ordered Sc0.75In0.25N in R-3m | PET-MAD-S 1.6 (machine-learned potential) | volume: 11.6 Å³/atom
ordered In0.25Ga0.75As0.75Sb0.25 in Cm, +3% uniaxial strain parallel to [001] | CHGNet 0.3.0 (machine-learned potential) | volume: 26.7 Å³/atom
ordered Ga0.5Al0.5As in P3m1 | DFT (PBE) | hole mass (harmonic mean over directions): 0.167 m_e
aluminum(III) oxide in R-3, (0001)-plane biaxial strain: -4.5%, cell clamped out of plane | mBJ | mean electron mass: 0.45 m_e